- amorphous SiO₂ surface with 4.1 OH nm⁻², etch step (*O)2SiF2 + HF(g) → (*O)SiF3 + *OH (HF breaking the Si-O back bond, with a neighbouring group of the surface as the proton's relay), bonded neighbors of one Si in the initial state: F (1.58 Å), F (1.58 Å), O (1.59 Å), O (1.61 Å), lateral cell area 1.45 nm²: r²SCAN+rVV10 (remark: one patch of a glass that a learned potential made; one site of one small amorphous model; the surface is metastable, as it has a lower form) d(Si–F) of the new bond in the product 1.57 Å, length of the new O-H bond in the product (shorter of two) 0.96 Å, length of the new O-H bond in the product (longer of two) 0.96 Å